Computed values

## IrPt₂Zn₄ (Cmmm, no. 65)
r2SCAN meta-GGA results
ΔEf: -0.40 eV atom⁻¹

## Ba₃In₂Sn₃ (Cmcm, no. 63)
r2SCAN meta-GGA results
Fermi-level density of states: 0.23 per eV per atom

## Sr(SCN)2 (C2/c)
r2SCAN meta-GGA results
C46: -5.2 GPa

## C₂₀H₂₈MnNa₂O₂₆ (C2/m, no. 12)
r2SCAN+U+rVV10 results
conduction-band effective mass: 6.00 m_e

## CsLuFeS3 (Cmcm)
r2SCAN+rVV10 results
convex hull distance ΔE_hull: 25 meV atom⁻¹
cohesive energy of the solid: 4.86 eV atom⁻¹
calculated density: 4.96 g/cm^3

## Cu₂CdSiTeSe₃ (Cm, no. 8)
HSE06 hybrid DFT results
theoretical band gap: 1.38 eV

## NiVF₆ (P-1, no. 2)
r2SCAN+U results
dE_g/dP: -9.0 meV/GPa
theoretical slope of Eg versus the natural logarithm of volume: 0.25 eV
theoretical volume deformation potential of the minimum direct band gap: 0.20 eV
fractional change in magnetic moment per fractional change in volume: 0.00
B: 27.3 GPa

## Sr10Bi3Sb3 (P-62m)
r2SCAN+rVV10 results
EFG Vzz (Bi): 13.4 ×10²¹ V/m²
EFG asymmetry (Bi): 0.68
magnitude of the Bi quadrupole coupling constant: 137 MHz
highest ν_NQR(Bi): 22.0 MHz
EFG Vzz (Sb): 5.28 ×10²¹ V/m²
EFG asymmetry (Sb): 0.82

## YNi₃Si₂ (C2/m, no. 12)
r2SCAN meta-GGA results
Fermi-level density of states: 0.47 per eV per atom

## Cs₂CoPdO₄ (C2/m, no. 12)
HSE06 hybrid DFT results
theoretical band gap: 2.26 eV

## Ca₂MnAlO₆ (P2₁/c, no. 14)
r2SCAN+U results
theoretical band gap: 0.00 eV

## LaMg₂Sn₂ (I4/mmm, no. 139)
r2SCAN meta-GGA results
D(EF) with spin-orbit interaction: 0.47 per eV per atom

## Ti₅TaSn₂ (P-4m2, no. 115)
r2SCAN meta-GGA results
μ0M: 0.38 T
degree of spin polarisation at the Fermi energy: 28 %

## BaPdZn (P2₁3, no. 198)
r2SCAN meta-GGA results
EFG Vzz (Ba): -0.64 ×10²¹ V/m²
EFG asymmetry (Ba): 0.00
magnitude of the Ba quadrupole coupling constant: 3.63 MHz
highest ν_NQR(Ba): 1.81 MHz
EFG Vzz (Pd): 9.28 ×10²¹ V/m²
EFG asymmetry (Pd): 0.00

## Li2CeS3 (C2/c)
r2SCAN shifted to the HSE06 gap results
index of refraction at 589 nm along a principal axis tilted 3° from a: 2.88
refractive index along the b axis at 589 nm: 3.01
refractive index approximately perpendicular to (001) at a wavelength of 589 nm: 3.11

## MgB₁₂C₂ (Imma, no. 74)
r2SCAN meta-GGA results
mean atomic volume: 7.2 Å³ per atom